| Crystal | Symmetry | Case | Functional | Remark | Substitution energy [eV] |
|---|---|---|---|---|---|
| hexagonal Ti3GeN2 | P63/mmc, hexagonal | point defect C_{N}, 1 out of 16 | PET-OMAD-S (machine-learned potential) | - | 1.75 |
| IrGe4 | P3121 | Re substituting for Ge (site 2 of 3), 1 in 24 | r2SCAN meta-GGA | - | 2.30 |
| hexagonal chromium disilicide | - | point defect Hf_{Cr}, 1 out of 9 | GGA-PBEsol | - | 0.98 |
| MoSSe | - | Cl substituting for S in a sheet, 1 in 12 | r²SCAN+D3(BJ)-ATM | doubtful | 1.06 |
| stannite Cu2CdSiTe4 | I-42m | Ag substituting for Cu, 1 in 8 | HSE06 hybrid DFT | doubtful: it includes the strain energy of another functional's geometry | 0.19 |
| tetragonal Sc2Pt4AlSi3 (scandium platinum aluminum silicide) | P-4m2, tetragonal | point defect In_{Si} (8-fold site), 1 out of 12 | MS1 | doubtful: it includes the strain energy of another functional's geometry | 0.80 |
| alpha-ditantalum carbide | P-3m1, trigonal | point defect Al_{Ta}, 1 out of 18 | r²SCAN+SOC | - | 1.88 |
| A15 Nb3In | - | point defect Ga_{Nb}, 1 out of 24 | r²SCAN+SOC | doubtful: it includes the strain energy of another functional's geometry | -0.41 |
| tetragonal La2ZnGa3Al4 intermetallic | P-4m2, tetragonal | point defect Hg_{Ga} (5-fold site), 1 out of 12 | r2SCAN meta-GGA | - | 0.04 |
| rhombohedral Al6Ge5 (aluminum germanide) | R-3c, rhombohedral | point defect Ni_{Al}, 1 out of 24 | GGA-PBEsol | - | 0.48 |
| triclinic Sn5SiGe6 | P1, triclinic | point defect Bi_{Sn} (next to 3 Ge and 1 Sn), 1 out of 10 | r2SCAN meta-GGA | - | 0.75 |
| Hf3InN | Cmcm | Si substituting for In, 1 in 6 | r2SCAN meta-GGA | - | -0.89 |
| α-lead(IV) oxide | - | point defect In_{Pb}, 1 out of 8 | SCAN+rVV10 | doubtful: it includes the strain energy of another functional's geometry | -0.48 |
| cubic antiperovskite Ca3GeO | - | point defect Ba_{Ca}, 1 out of 21 | DFT-LDA | doubtful: it includes the strain energy of another functional's geometry | 1.11 |
| trigonal Sr2RuGa6 intermetallic | P-3, trigonal | point defect Zn_{Ga}, 1 out of 18 | HSE06 hybrid DFT | - | 0.42 |
| Ba2Au6ZnGa | R-3m | Al substituting for Ga, 1 in 4 | r²SCAN+SOC | doubtful: it includes the strain energy of another functional's geometry | -0.43 |